[r2SCAN-D4//rev-vdW-DF2] gaseous Al2Cl6 in the saturated vapor over solid AlCl3, layered crystal, C2/m, 2 formula units in the primitive cell (remark: the same calculation in rev-vdW-DF2 missed its lab check on differences between like compounds; melting and decomposition are ignored): mole fraction (at the temperature where the vapor pressure is 1 Torr) = 1
[HSE06 on r2SCAN geometries] Ga2O3 in the amorphous state, O atom (bonded to 3 Ga at 1.83 to 1.88 Å), quenched, defect-free, sample ID 4 (remark: such values missed their lab check; a learned potential made the glass): quadrupole coupling C_Q of ¹⁷O = 6.46 MHz
[DFT (r2SCAN)] Σ3 (111)[1-10] symmetric tilt CSL boundary in CsCl-type RuAl with Ru substituted by Cl, one impurity atom per 0.62 nm² (remark: not checked against measurements; the fracture surfaces are metastable): Rice-Wang change in the work of separation per solute atom (negative if embrittling) (solute at its most stable site on either fracture surface) = -5.41 eV, change in the work of separation per area (solute at its most stable site on either fracture surface) = -1.41 J/m², free-surface segregation energy from a substitutional site in bulk RuAl (negative if bound) (solute at its most stable site on either fracture surface) = -6.30 eV
[ωB97M-V/SMD//B3LYP-D4] H3PO4-mediated Si–N bond cleavage in the Si(NH2)2F-NHSiH3 cluster model of SiN_x in water, with 3 extra explicit water molecules and 1 M etchant, via an associative route (remark: this method missed its lab check; probably overstates the barrier, as another protonated group would leave first; ωB97M-V's Si-N barriers are far below those from measured etch rates): Gibbs energy barrier at 25 °C (largest rise from the reactants or any minimum reached first) = 26.8 kJ/mol, log10 of the Eyring rate per bond in s⁻¹ (25 °C, 1 mol/L of etchant) = 8.1
[HSE06//r2SCAN+rVV10] initially bare rutile TiO2(110), after replacing 2.6 O per nm² by 2 Br each, 1.15 nm² cell (remark: a rebuilt layer, which a real surface needn't reach; sensitive to the slab's thickness): shift of the vacuum level from the unmodified surface (against the potential deep in the slab) = 0.81 eV
[LAK ΔSCF on r2SCAN geometries] sandwich of non-crystalline SiO2 between TiN(001) slabs (oxygen content raised by 1.7 atoms per nm²), added O atom (bonded to 1 Si at 1.71 Å and 1 Ti at 1.78 Å with an angle of 110°; 2.0 Å into the amorphous SiO2 from the electrode's outer plane) at interstitial O (2.0 Å into the amorphous SiO2 from the electrode's outer plane) in a stack (remark: atoms' shifts narrowly missed their lab check; one small model of the interface; the oxide's binding energies are probably too high): core-level O 1s binding energy (from the Fermi level, calibrated to one measured line) = 529.93 eV
[ωB97M-V//ωB97X-D3(BJ)] reactant-complex minimum on the gas-phase potential energy surface for the silylation NbF5 + SiH2Cl2 → Nb(SiHCl2)F4 + HF, S = 0 (remark: not checked against measurements): enthalpy at 298 K relative to the separated reactants = -25.4 kJ/mol
[DFT (r2SCAN)] elemental silicon (Si) (space group No. 227), ordered alloy formed by replacing 1 out of every 16 Si atoms with Zn, charge-neutral Si15Zn cell with F-43m symmetry, under [111] uniaxial tensile stress, remaining stresses zero (remark: not checked against measurements; earlier instabilities weren't tested): ideal tensile strength (first peak of the true stress) = 19.7 GPa, engineering tensile strain at the peak stress = 20 %, change in the ideal tensile strength from the pure host's = -7.7 %
[HISS] a Ge vacancy near the interface of pseudomorphic Si0.5Ge0.5 on Si(001), 4.9 Å into the Si0.5Ge0.5 from interface 1, at a site bonded to 2 Ge + 2 Si (remark: one site in one model; the same calculation in HSE06 missed its lab check): transition level above valence band of Si0.5Ge0.5 (0/-1) = 0.52 eV, transition level above valence band of Si0.5Ge0.5 (-1/-2) = 0.80 eV
[DFT (r2SCAN)] amorphous indium gallium zinc oxide with an atomic ratio of In:Ga:Zn = 5:1:6, O atom (bonded to 1 In and 3 Zn at 1.97 to 2.19 Å), quenched, defect-free, sample ID 2 (remark: such values missed their lab check; a learned potential made the glass): quadrupole coupling C_Q of ¹⁷O = 2.81 MHz, field-gradient asymmetry η = 0.71
[CCSD(T)//ωB97X-D3(BJ)] the gas-phase dissociation AsCl2(NHMe) → AsCl(NHMe) + Cl (remark: not checked against measurements): bond dissociation energy at 0 K = 3.32 eV
[DFT-PBEsol] wurtzite-type AlN with calcium substituted on 16.7% and hafnium on 16.7% of the cation sites, (0001) film, -1% epitaxial strain, one Al32Ca8Hf8N48 SQS supercell (remark: not checked against measurements): lattice constant a = 3.270 Å, lattice constant c = 5.190 Å
[DFT (r2SCAN)] La substituting for Ta in amorphous Ta50Si20N30, avg. over sites (remark: not checked against measurements; a learned potential made the glass; some hops end in hardly any well; only 1 site gave a value; sites were chosen for an easy hop of the host's atom): barrier to hop into a neighbouring Ta vacancy = 1.01 eV, activation energy of the vacancy hop relative to Ta's own (barrier difference less binding) = -1.97 eV
[CCSD(T)//PBE0-D3(BJ)] the gas-phase reaction AlH2(NMe2) → AlH3 + MeN=CH2 (remark: not checked against measurements; the saddle lies below the separated products): activation enthalpy at 298 K (one step) = 163.3 kJ/mol
[HSE06 on r2SCAN geometries] InGaZnO4 in the amorphous state, O atom (bonded to 2 In, 1 Ga and 1 Zn; 3.70 Å from the defect) at interstitial H (charge -1; as H on metal; nearest metals Zn at 1.7 Å, Zn at 1.8 Å, In at 2.2 Å, Zn at 2.5 Å and In at 3.2 Å) (remark: such values missed their lab check; a learned potential made the glass; usually not the lowest form at this charge): quadrupole coupling C_Q of ¹⁷O = -2.80 MHz
[r2SCAN-D4//ωB97X-D3(BJ)] gaseous Al(NH2)2, name: diamidoaluminium (remark: not checked against measurements): vertical ionization energy = 7.85 eV, adiabatic ionization energy = 6.77 eV, vertical electron affinity = 0.57 eV, adiabatic electron affinity = 0.87 eV, anion vertical detachment energy = 1.15 eV
[rev-vdW-DF2//r2SCAN+rVV10] Ru(0001) with 4.0 F/nm² on the terrace, etch step *RuOF2 + *F → RuOF3(g) (the Ru is an adatom, and takes F from the terrace), surface area of 1.01 nm² per cell (remark: not checked against measurements; other bonds change too): reaction energy (to the adsorbed products, before desorption) = 0.07 eV
[HSE06 ΔSCF on r2SCAN geometries] amorphous In-Ga-Zn oxide (In:Ga:Zn = 10:1:1), nearest metal to an H on metal at an O vacancy holding one H (charge +1) (remark: not checked against measurements; a learned potential made the glass): scatter (1σ) of the core-level In 3d binding-energy shift (over 11 sites where that is In) = 0.19 eV
[r2SCAN+rVV10] scandium replacing aluminum paired with oxygen replacing nitrogen at the 180-degree domain wall on (10-10) in wurtzite AlN, zigzag inversion domain wall IDB*, charge +1, defect on sites (0.333, 0.667, 0) and (0.333, 0.667, -0.5) of the non-polar prototype cell, one defect in every 93 Å² of wall plane, wall held planar throughout its motion (remark: not checked against measurements): barrier for the same area of wall without the defect = 3.109 eV
[HSE06 ΔSCF on r2SCAN+rVV10 geometries] hydroxylated m-HfO2(-111) slab with 2.3 singly coordinated and 2.3 bridge-bonded OH groups per nm² of surface, surface Hf atom (bonded to 6 O, and to Br of the adsorbate; 1.9 Å below the adsorbate-free surface's top heavy atom) beside the adsorbed product of the step O-HfBr3* + H2O → O-HfBr2(OH)* + HBr (earlier: HfBr4 binds at O-H and loses Br as HBr), surface coverage 0.76 nm⁻² (remark: its lab check passed, but had no case like this; the product may have lower forms; less sure for a transition metal in a compound): core-level Hf 4f7/2 binding-energy shift (relative to the substrate's own line) = 0.16 eV
[transition-state theory with Eckart tunneling on PBE0-D3(BJ)//ωB97X-D3(BJ)] ligand-exchange pathway from SiH2Cl2 + Zn(C2H5)2 to SiH2ClCH2CH3 + Zn(C2H5)Cl in the gas phase (remark: not checked against measurements): log10 of the rate constant in cm³ molecule⁻¹ s⁻¹ (100 °C, high-pressure limit) = -25.6, log10 of the rate constant in cm³ molecule⁻¹ s⁻¹ (200 °C, high-pressure limit) = -23.4, log10 of the rate constant in cm³ molecule⁻¹ s⁻¹ (300 °C, high-pressure limit) = -22.0, log10 of the rate constant in cm³ molecule⁻¹ s⁻¹ (400 °C, high-pressure limit) = -20.9
[RPBE on rescaled r2SCAN geometries] AlTi2C (space group No. 194), O in an interstitial position (O_i), in equilibrium with O2 at 1 bar, compound phases excluded (remark: not checked against measurements; beyond the dilute limit, so only a formal value): log10 of the solubility in O atoms per host atom (100 °C) = 39.0, log10 of the solubility in O atoms per host atom (400 °C) = 19.3, log10 of the solubility in O atoms per host atom (800 °C) = 10.2
[HSE06 on r2SCAN geometries] amorphous In-Zn-O with In:Zn = 1:1, In atom (neighbours O at 2.11, 2.11, 2.18 and 2.20 Å; H at 1.86 Å; nearest metal Zn at 3.03 Å; 1.86 Å from the defect) at an O vacancy holding one H (charge +1; as H on metal; the missing O was bonded to 2 In and 1 Zn; nearest metals Zn at 1.9 Å, In at 1.9 Å, In at 2.1 Å, Zn at 3.4 Å and Zn at 3.5 Å) (remark: such values missed their lab check, which had only other elements; a learned potential made the glass): quadrupole coupling C_Q of ¹¹⁵In = -167 MHz, field-gradient asymmetry η = 0.49
[r2SCAN+rVV10] shorted MIM capacitor with a wurtzite Al0.67Sc0.33N(0001) dielectric and Al(111) electrodes, monodomain ferroelectric 6 cation layers thick, fcc Al strained to be commensurate with it, less abundant cation ordered into zigzag chains, sharp interfaces (remark: not checked against measurements; the film is so thin that its interfaces distort its middle; an electrode reconstructed): out-of-plane electric field in the film (negative if it opposes the polarization) = 1.6 MV/cm
[hybrid DFT (HSE06)] wurtzite GaN (space group P63mc), As on N's site next to a vacancy of Ga, net spin 0 μB at charge -1 and 1 μB at charge -2 (remark: the same atoms are lower as another defect; one charge is never the lowest (negative U); such barriers missed their lab check, and real ones can be far lower): classical capture barrier from the configuration-coordinate curves (electron capture at charge -1) = 0.00 eV, Marcus capture barrier (electron capture at charge -1) = 0.00 eV, Marcus capture barrier (hole capture at charge -2) = 1.45 eV
[r2SCAN+rVV10] antipolar Pbca phase of HfO2 with 25% Ce substitution on the cation sublattice, fully relaxed Hf24Ce8O64 supercell, one special quasi-random structure: shortest edge of the pseudocubic cell = 5.122 Å, middle edge of the pseudocubic cell = 5.156 Å, longest edge of the pseudocubic cell = 5.297 Å
[CCSD(T)//ωB97X-D3(BJ)] the gas-phase dissociation Al(allyl)Me2 → Al(allyl)Me + CH3 (remark: not checked against measurements): bond dissociation energy at 0 K = 3.42 eV
[scalar-relativistic LDA] an isolated pair of neutral Kr and Sb atoms, lowest electronic state found, relative to the separate atoms (remark: not checked against measurements): interaction energy (3.5 Å apart) = -0.034 eV, interaction energy (3.75 Å apart) = -0.053 eV
[ωB97M-V//ωB97X-D3(BJ)] gaseous Ti(NMe2)4, name: tetrakis(dimethylamido)titanium (TDMAT): change in the cation's energy on relaxing from the neutral's geometry = -0.73 eV
[PBE0-D3(BJ)//ωB97X-D3(BJ)] gas-phase electron-impact dissociative ionization e + MoCl(NH2) → Mo(NH2)⁺ + Cl + 2e (remark: not checked against measurements): thermochemical threshold energy at 0 K = 11.19 eV
[DFT (LDA)] AP-stacked bilayer HfSe2 along the sliding path from AbC AcB to AbC BaC, 8 GPa out-of-plane compression, bottom-to-top site notation, anions capitalized (remark: not checked against measurements): 2D elastic constant C11 of one layer = 75.6 N/m, 2D elastic constant C12 of one layer = 14.1 N/m
[DFT (r2SCAN)] moly disilicide (MoSi2) (space group No. 139), suspended 0.95 nm diameter [110]-oriented nanowire, 24 atoms/cell, cell formula Mo8Si16, 300 K, I ∥ wire axis (remark: not checked against measurements; partly reconstructed from the ideal cut; magnetic here, unlike the bulk, perhaps spuriously; functionals differ widely on its moments; another spin state competes; the k-mesh may miscount a channel): ballistic conductance = 3.61 G₀, ballistic conductance per cross-sectional area = 0.395 ×10¹⁵ S/m², ratio to the bulk's ballistic conductance per area = 3.51, ratio to the bulk's conductivity (at the same constant relaxation time) = 1.56, share of the ballistic conductance in the majority spin channel = 51 %